Compound & Symmetry & Method & Lowest optical phonon frequency at Γ (imaginary shown as negative) [cm⁻¹] \\
\hline
Sn$_{2}$Ag & I4/mcm & PBEsol & 33.83 \\